1. hydroxylated (-111) surface of monoclinic HfO2 (2.3 μ1-OH and 2.3 bridging OH per nm²) with 6.1 HF per nm² adsorbed, reaction HF(g) → HF(surface, split or whole), 1.31 nm² supercell: (RPA+rSE)@PBEsol//r2SCAN+rVV10 (remark: not checked against measurements; a rebuilt layer, which a real surface needn't reach; rSE may overbind here) average ΔE of reaction over the coverage range from zero to the present coverage -1.61 eV
2. Si(111) bearing one H per top Si atom, following adsorption of 5.2 HF per nm², reaction HF(g) → HF(surface, split or whole), 1.15 nm² supercell: r2SCAN+rVV10 (remark: this method missed its lab check on metals; a rebuilt layer, which a real surface needn't reach) average ΔE of reaction over the coverage range from zero to the present coverage -1.08 eV, avg. reaction energy, initial coverage 3.5 nm⁻², final coverage as stated -1.01 eV